We ran r2SCAN-D4//ωB97X-D3(BJ) on the gas-phase dissociative electron attachment e⁻ + RhCp(CO)(PMe3) → Rh(CO)(PMe3)⁻ + Cp (remark: not checked against measurements) and found that its reaction threshold energy from thermochemistry at 0 K is 2.50 eV. We ran PBE0-D3(BJ)//ωB97X-D3(BJ) on the gas-phase dissociative ionization e⁻ + RuCpH(CO)2 → RuCpH(CO)⁺ + CO + 2 e⁻ (remark: not checked against measurements) and found that its reaction threshold energy from thermochemistry at 0 K is 9.85 eV. When the appearance of O⁺ from gaseous RuOCl3 under electron impact (co-products: RuCl3 + 2 e⁻) is calculated with B2GP-PLYP-D3(BJ)//ωB97X-D3(BJ) (remark: not checked against measurements), the reaction threshold energy from thermochemistry at 0 K is 18.23 eV. When the gas-phase ion-pair formation e⁻ + SnCl3I → SnCl2I⁺ + Cl⁻ + e⁻ is calculated with PBE0-D3(BJ)//ωB97X-D3(BJ) (remark: not checked against measurements), the reaction threshold energy from thermochemistry at 0 K is 8.20 eV. We ran B2GP-PLYP-D3(BJ)//ωB97X-D3(BJ) on dissociative attachment of a free electron to an isolated AsH molecule producing As and H⁻ (remark: not checked against measurements) and found that its reaction threshold energy from thermochemistry at 0 K is 2.17 eV. We ran r2SCAN-D4//ωB97X-D3(BJ) on the gas-phase DI process e⁻ + PdO(OH) → 2e⁻ + PdO⁺ + OH (remark: not checked against measurements) and found that its reaction threshold energy from thermochemistry at 0 K is 11.89 eV. We ran PBE0-D3(BJ)//ωB97X-D3(BJ) on the gas-phase dissociative ionization e⁻ + SiCl2(NH2)2 → SiCl(NH2)2⁺ + Cl + 2 e⁻ (remark: not checked against measurements) and found that its reaction threshold energy from thermochemistry at 0 K is 11.09 eV. When the gas-phase dissociative ionization e⁻ + SbCl2(NMe2) → SbCl(NMe2) + Cl⁺ + 2 e⁻ is calculated with B2GP-PLYP-D3(BJ)//ωB97X-D3(BJ) (remark: not checked against measurements), the reaction threshold energy from thermochemistry at 0 K is 16.36 eV. We ran B2GP-PLYP-D3(BJ)//ωB97X-D3(BJ) on the gas-phase dissociative electron attachment e⁻ + SnOF → SnF + O⁻ (remark: not checked against measurements) and found that its reaction threshold energy from thermochemistry at 0 K is 1.98 eV. We ran PBE0-D3(BJ)//ωB97X-D3(BJ) on the gas-phase dissociative ionization e⁻ + GeF4(SMe2) → GeF4 + Me2S⁺ + 2 e⁻ (remark: not checked against measurements) and found that its reaction threshold energy from thermochemistry at 0 K is 8.96 eV. When the F⁻ + TiF$_2$Cl⁺ ion-pair channel of gas-phase TiF$_3$Cl under electron impact is calculated with ωB97M-V//ωB97X-D3(BJ) (remark: not checked against measurements), the reaction threshold energy from thermochemistry at 0 K is 11.49 eV. We ran B2GP-PLYP-D3(BJ)//ωB97X-D3(BJ) on the gas-phase dissociative electron attachment e⁻ + CF3CH=CHF → CF3CCHF⁻ + H (parent molecule: (E)-1,3,3,3-tetrafluoropropene) (remark: not checked against measurements) and found that its reaction threshold energy from thermochemistry at 0 K is 2.29 eV. We ran PBE0-D3(BJ)//ωB97X-D3(BJ) on the gas-phase ion-pair formation e⁻ + HfCl3(NEtMe) → HfCl3⁻ + NEtMe⁺ (rearranged) + e⁻ (remark: not checked against measurements) and found that its reaction threshold energy from thermochemistry at 0 K is 8.19 eV. We ran PBE0-D3(BJ)//ωB97X-D3(BJ) on the dissociation of an isolated GaOF molecule into GaO and F⁻ upon capture of a free electron (remark: not checked against measurements) and found that its reaction threshold energy from thermochemistry at 0 K is 1.27 eV. We ran B2GP-PLYP-D3(BJ)//ωB97X-D3(BJ) on the gas-phase dissociative electron attachment e⁻ + HfCpCl2 → HfCpCl⁻ + Cl (remark: not checked against measurements) and found that its reaction threshold energy from thermochemistry at 0 K is 4.57 eV. We ran r2SCAN-D4//ωB97X-D3(BJ) on the gas-phase dissociative ionization e⁻ + MoCl4(NMe2) → MoCl4 + NMe2⁺ + 2 e⁻ (remark: not checked against measurements; a ground state's spin is unsure; the ion is taken intact, though it has a lower isomer) and found that its reaction threshold energy from thermochemistry at 0 K is 10.40 eV. When the gas-phase dissociative electron attachment e⁻ + SiCl3(NEt2) → SiCl3⁻ + NEt2 is calculated with ωB97M-V//ωB97X-D3(BJ) (remark: not checked against measurements), the reaction threshold energy from thermochemistry at 0 K is 1.19 eV. When the F⁻ + HfHF$_2$⁺ ion-pair channel of gas-phase HfHF$_3$ under electron impact is calculated with ωB97M-V//ωB97X-D3(BJ) (remark: not checked against measurements), the reaction threshold energy from thermochemistry at 0 K is 11.45 eV. We ran ωB97M-V//ωB97X-D3(BJ) on gas-phase negative ion formation via e⁻ + SbHBr$_2$ → SbHBr⁻ + Br (remark: not checked against measurements) and found that its reaction threshold energy from thermochemistry at 0 K is 0.92 eV. When the gas-phase dissociative electron attachment e⁻ + Lu(OH) → Lu + OH⁻ is calculated with ωB97M-V//ωB97X-D3(BJ) (remark: not checked against measurements; an atom's spin-orbit lowering may be too small), the reaction threshold energy from thermochemistry at 0 K is 4.30 eV. When electron-impact dissociative attachment of InFCl2 gas forming InCl2 and F⁻ is calculated with CCSD(T)//ωB97X-D3(BJ) (remark: not checked against measurements), the reaction threshold energy from thermochemistry at 0 K is 1.20 eV. We ran PBE0-D3(BJ)//ωB97X-D3(BJ) on the gas-phase dissociative electron attachment e⁻ + V(OMe) → V + OCH3⁻ (remark: not checked against measurements; a ground state's spin is unsure) and found that its reaction threshold energy from thermochemistry at 0 K is 2.75 eV. We ran CCSD(T)//ωB97X-D3(BJ) on the gas-phase electron-impact dissociative ionization AgI + e⁻ → I⁺ + Ag + 2e⁻ (remark: not checked against measurements; includes a large, rough spin-orbit shift) and found that its reaction threshold energy from thermochemistry at 0 K is 12.61 eV. We ran ωB97M-V//ωB97X-D3(BJ) on the dissociation of an isolated ZrI$_3$ molecule into ZrI$_2$ and I⁻ upon capture of a free electron (remark: not checked against measurements) and found that its reaction threshold energy from thermochemistry at 0 K is 0.67 eV.